Calculated properties

We ran r²SCAN+D3(BJ) on Sb2Se5Sn (P1) (-2.4% biaxial strain in the (001) plane, other dimensions held) and found that its average nearest-neighbor distance ⟨dNN⟩ is 2.555 Å, its shortest bond length from Sn to its first coordination sphere is 2.532 Å and its longest Sn bond length in the first coordination shell is 2.559 Å. When Ge2S8SiSn (P-4) (on the lattice of SnGe2SiSe8) is calculated with PBEsol, the average nearest-neighbor distance ⟨dNN⟩ is 2.222 Å and the mean distance between the sulfur site and the 2 closest atoms is 2.276 Å. When CuLi5 (P4/mmm) (on the lattice of Ag5Cu) is calculated with r²SCAN, the average nearest-neighbor distance ⟨dNN⟩ is 2.710 Å and the mean distance between the lithium site and the 12 closest atoms is 2.892 Å. When Mg2TiO4 (C2/m) (on the lattice of Mg2HfO4) is calculated with r²SCAN, the average nearest-neighbor distance ⟨dNN⟩ is 1.992 Å and the mean distance between the titanium site and the 6 closest atoms is 2.049 Å. When TaZr5 (P-62m) (on the lattice of Ti5Ta) is calculated with PBEsol, the average nearest-neighbor distance ⟨dNN⟩ is 2.840 Å and the mean distance between the zirconium site and the 12 closest atoms is 2.886 Å. When TlGaF4 (P4/mmm) (on the lattice of CsGaF4) is calculated with HSE06 (remark: doubtful: two programs disagree under PBEsol), the average nearest-neighbor distance ⟨dNN⟩ is 2.093 Å. When AsBa2O6Sb (Fm-3m) is calculated with HSE06 (remark: doubtful: two programs disagree under PBEsol), the average nearest-neighbor distance ⟨dNN⟩ is 2.116 Å and the average distance from As to its 6 nearest neighbors is 1.869 Å. We ran r²SCAN on AuIrTi4 (P4/mmm) (on the lattice of Ti4IrCu) and found that its average nearest-neighbor distance ⟨dNN⟩ is 2.698 Å and its mean distance between the gold site and the 12 closest atoms is 2.858 Å.